Simulation summary

ScOs<sub>3</sub>B<sub>4</sub> (Cmcm, No. 63), r2SCAN-optimized geometry with lattice parameters a < c < b by r²SCAN+SOC → average Fermi velocity 4.11 ×10⁵ m/s
LaPt2Ge2 (P21/c), r2SCAN structure, axes b < c < a by r²SCAN+SOC → average Fermi velocity 4.67 ×10⁵ m/s
orthorhombic Ta<sub>2</sub>NiSe<sub>5</sub>, relaxed using the r2SCAN functional, a the shortest axis and c the longest by HSE06 (remark: without dispersion, so weakly bound layers or chains may lie too far apart; its Fermi surface is small, so slight doping could change this greatly) → average Fermi velocity 3.30 ×10⁵ m/s
LaAu (Pnma, No. 62), structure optimized with r2SCAN, axes chosen so that a > c > b by HSE06 → average Fermi velocity 4.54 ×10⁵ m/s
CoSb<sub>2</sub> (Pnnm, No. 58), r²SCAN meta-GGA geometry, axes labelled b, a, c from longest to shortest by r²SCAN+SOC → average Fermi velocity 5.05 ×10⁵ m/s
LiPdIn<sub>2</sub> (Fm-3m, No. 225), structure optimized with r2SCAN by PBEsol → average Fermi velocity 11.5 ×10⁵ m/s
TaNiGe (Pnma, No. 62), DFT-r2SCAN optimised structure, b<sub>0</sub> < a<sub>0</sub> < c<sub>0</sub> by r2SCAN → average Fermi velocity 3.29 ×10⁵ m/s
Pt<sub>5</sub>P<sub>2</sub> (C2/c, No. 15), structure optimized with r2SCAN, axes chosen so that a > c > b by PBEsol → average Fermi velocity 4.30 ×10⁵ m/s
HfI<sub>3</sub> (P6<sub>3</sub>/mcm, No. 193), structure optimized with r2SCAN by LAK (remark: without dispersion, so weakly bound layers or chains may lie too far apart) → average Fermi velocity 7.10 ×10⁵ m/s
HfNi<sub>4</sub>As<sub>2</sub> (P4<sub>2</sub>/mnm, No. 136), structure optimized with r2SCAN by r2SCAN → average Fermi velocity 2.87 ×10⁵ m/s
Y<sub>3</sub>Rh<sub>2</sub>Si<sub>3</sub> (Cmcm, No. 63), relaxed using the r2SCAN functional, a the shortest axis and c the longest by PBEsol → average Fermi velocity 2.87 ×10⁵ m/s
LaRh<sub>3</sub> (P6<sub>3</sub>/mmc, No. 194), structure optimized with r2SCAN by r2SCAN → average Fermi velocity 3.50 ×10⁵ m/s
Ti<sub>2</sub>Cd (I4/mmm, No. 139), structure optimized with r2SCAN by PBEsol → average Fermi velocity 3.92 ×10⁵ m/s
YGa<sub>2</sub> (P6/mmm, No. 191), structure optimized with r2SCAN by HSE06 (remark: the lattice has imaginary phonons at 295 K in one or more functionals) → average Fermi velocity 8.11 ×10⁵ m/s
NaCl-type YP, structure optimized with r2SCAN by r2SCAN → average Fermi velocity 6.04 ×10⁵ m/s
Ta6Ga5 (P63/mmc), r2SCAN structure by PBEsol → average Fermi velocity 3.23 ×10⁵ m/s
Zr5Sn3P (P63/mcm), r2SCAN structure by r2SCAN → average Fermi velocity 3.75 ×10⁵ m/s
LiLaSn2 (Cmcm), r2SCAN structure, axes c < a < b by HSE06 → average Fermi velocity 7.94 ×10⁵ m/s
ZrNi<sub>4</sub>P<sub>2</sub> (P4<sub>2</sub>/mnm, No. 136), structure optimized with r2SCAN by r²SCAN+SOC → average Fermi velocity 2.63 ×10⁵ m/s
NiPdP (P-62m, No. 189), structure optimized with r2SCAN by r2SCAN → average Fermi velocity 3.95 ×10⁵ m/s
SrAg<sub>2</sub>Si<sub>2</sub> (I4/mmm, No. 139), structure optimized with r2SCAN by HSE06 → average Fermi velocity 9.95 ×10⁵ m/s
Hf<sub>5</sub>Sn<sub>3</sub> (P6<sub>3</sub>/mcm, No. 193), structure optimized with r2SCAN by HSE06 → average Fermi velocity 4.50 ×10⁵ m/s
Ag<sub>3</sub>Sb (Pmmn, No. 59), r2SCAN-optimized geometry with lattice parameters a < c < b by PBEsol → average Fermi velocity 7.22 ×10⁵ m/s
YAl<sub>2</sub>Ge<sub>2</sub> (P-3m1, No. 164), structure optimized with r2SCAN by LAK → average Fermi velocity 8.30 ×10⁵ m/s
Y<sub>2</sub>Au<sub>2</sub>Sn (P4<sub>2</sub>/mnm, No. 136), structure optimized with r2SCAN by LAK → average Fermi velocity 6.01 ×10⁵ m/s
Pu2C3-type Y<sub>2</sub>C<sub>3</sub>, structure optimized with r2SCAN by HSE06 → average Fermi velocity 2.38 ×10⁵ m/s
MgCu<sub>4</sub>In (F-43m, No. 216), structure optimized with r2SCAN by r²SCAN+SOC → average Fermi velocity 8.23 ×10⁵ m/s
Sr3Hg2 (P4/mbm), r2SCAN structure by PBEsol (remark: a lower, magnetic state may exist) → average Fermi velocity 3.81 ×10⁵ m/s
Na<sub>2</sub>Au (I4/mcm, No. 140), structure optimized with r2SCAN by r²SCAN+SOC → average Fermi velocity 10.7 ×10⁵ m/s
ZrBeSi (P6<sub>3</sub>/mmc, No. 194), structure optimized with r2SCAN by r²SCAN+SOC → average Fermi velocity 5.60 ×10⁵ m/s
ScNiGe (Pnma, No. 62), DFT-r2SCAN optimised structure, b<sub>0</sub> < a<sub>0</sub> < c<sub>0</sub> by r²SCAN+SOC → average Fermi velocity 4.28 ×10⁵ m/s
NaPb3 (Pm-3m), r2SCAN structure by r2SCAN → average Fermi velocity 10.9 ×10⁵ m/s